H/Si(001)-(2×1) (fully covered apart from the reacting sites), gain peak (mostly the antisymmetric Si-H stretch of SiH3 bonded to Si) in the infrared difference spectrum (after less before, reacting groups only, field normal to the surface, 20 cm-1 line width) of the step Si2H6(g) → Si2H5* + H* (at the two atoms of one dimer (bare Si and bare Si)), supercell cross-section 2.4 nm² by r2SCAN+rVV10 (remark: the product may have lower forms) -> harmonic wavenumber 2210 cm⁻¹
a-SiO2 terminated by OH at an areal density of 4.1 nm⁻², band of the wag of CH2 bonded to C and N (2 modes per cell) at the reacting site after the step O-H* + O-Hf(NEtMe)3* → (O)2Hf(NEtMe)2* + HNEtMe (earlier: Hf(NEtMe)4 binds at O-H and loses NEtMe as HNEtMe), supercell cross-section 1.5 nm² by PBEsol (remark: such values missed their lab check in r2SCAN+rVV10; one small patch, and a learned potential made the glass; the product may have lower forms) -> harmonic band position averaged over modes with intensities as weights 1311 cm⁻¹